DFT-r2SCAN predicts that a neutral vacant Mg site (Va(Mg)) in Au2Sc3Mg [Pmc21] (24-atom cell) has an average outward displacement of the defect's nearest neighbors of -0.014 Å and a maximum atomic displacement in the host lattice of 0.237 Å.
DFT-r2SCAN gives a neutral Al-on-Zr antisite in Zr2NiAl8 [P4/mmm] (33-atom cell) an average outward displacement of the defect's nearest neighbors of -0.059 Å and a maximum atomic displacement in the host lattice of 0.087 Å.
DFT-r2SCAN gives a neutral Zn-on-Pd antisite (Zn(Pd)) (13-fold site) in Zn4AgPd5 [P4/mmm] (40-atom cell) an average outward displacement of the defect's nearest neighbors of 0.007 Å and a maximum atomic displacement in the host lattice of 0.022 Å.
DFT-r2SCAN gives a neutral P-on-Ga antisite (site 2 of 2) in Ga3AlP2As2 [Cmm2] (32-atom cell) an average outward displacement of the defect's nearest neighbors of 0.061 Å and a maximum atomic displacement in the host lattice of 0.146 Å.
r2SCAN+rVV10 gives a neutral Te vacancy in TaW3Se6Te2 [P-6m2] (36-atom cell) an average outward displacement of the defect's nearest neighbors of -0.134 Å and a maximum atomic displacement in the host lattice of 0.158 Å.
DFT-r2SCAN predicts that a neutral vacant Se site (Va(Se)) in Sc4As3Se [Cmmm] (32-atom cell) has an average outward displacement of the defect's nearest neighbors of 0.014 Å and a maximum atomic displacement in the host lattice of 0.017 Å.
DFT-r2SCAN predicts that a neutral vacant Sb site (Va(Sb)) (site 2 of 2) in Al3PAsSb [C222] (72-atom cell) has an average outward displacement of the defect's nearest neighbors of -0.434 Å and a maximum atomic displacement in the host lattice of 0.636 Å.
DFT-r2SCAN predicts that a neutral Ru-on-Hf antisite (Ru(Hf)) in Ru6Hf2C [Fm-3m] (36-atom cell) has an average outward displacement of the defect's nearest neighbors of -0.081 Å and a maximum atomic displacement in the host lattice of 0.081 Å.
DFT-r2SCAN predicts that a neutral vacant Sr site (Va(Sr)) in Ga2Au6Sr [C2/m] (36-atom cell) has an average outward displacement of the defect's nearest neighbors of -0.022 Å and a maximum atomic displacement in the host lattice of 0.049 Å.
DFT-r2SCAN gives a neutral vacant Al site (Va(Al)) (14-fold site) in Al3Ni2V [P4/mmm] (24-atom cell) an average outward displacement of the defect's nearest neighbors of -0.019 Å and a maximum atomic displacement in the host lattice of 0.042 Å.
DFT-r2SCAN predicts that a neutral vacant Si site (Va(Si)) in NiHf2Si2 [P4/mbm] (30-atom cell) has an average outward displacement of the defect's nearest neighbors of -0.023 Å and a maximum atomic displacement in the host lattice of 0.181 Å.
DFT-r2SCAN predicts that a neutral vacant Pd site (Va(Pd)) in InZnPd2 [Fm-3m] (32-atom cell) has an average outward displacement of the defect's nearest neighbors of -0.087 Å and a maximum atomic displacement in the host lattice of 0.164 Å.